Crystal  Space group  System  Method  Remark  Result
Hf₃SeS₅  R3  -  r2SCAN+D3(BJ)  -  cell volume per atom 22.9 Å³/atom
L10 VIr  -  +5.4% shear strain between [110] and [001]  HSE06  -  DOS within ~0.2 eV of E_F 0.767 states/eV per atom; Fermi velocity averaged over the Fermi surface 5.846 10⁵ m/s; strain-induced change in total energy 20.49 meV atom⁻¹; tangential stress 9.088 GPa
hcp gold  P6₃/mmc  +1% uniaxial strain along [11-20]  PBEsol  -  lowest optical-branch frequency at the BZ center (negative for an imaginary mode) 37.75 cm⁻¹
Ta₃Ni  Pm3̄n  on the lattice of Ta3Pd  PBEsol  -  DOS within ~0.2 eV of E_F 1.032 states/eV per atom; largest local spin magnetic moment μ_spin 0.000 μ_B
InGaAs2  P3m1  -  PBEsol  -  cell volume per atom 25.4 Å³/atom
Sc3MgO  Pm-3m  -  vdW-DF-C09  -  lowest optical-branch frequency at the BZ center (negative for an imaginary mode) 204.4 cm⁻¹
Al₂Sn₂Se₃S  Fmm2  -  MACE-MPA-0 (machine-learned potential)  -  bulk modulus K 34 GPa
Ba2Rh2Si3Ge3  C2  -  HSE06  -  computed E_gap 0.00 eV
LuGaB₂O₆  R3̄  -  PBEsol+D3  doubtful: it includes the strain energy of another functional's geometry  formation enthalpy -2.71 eV atom⁻¹
Pt5Pb  Cmmm  -  r2SCAN  -  cell volume per atom 16.5 Å³/atom
PtCd₅  P6̄2m  -  r2SCAN  -  cell volume per atom 19.3 Å³/atom
ScW₅  Cmmm  -  PBEsol  -  resistivity ρ at 300 K 11.0 μΩ cm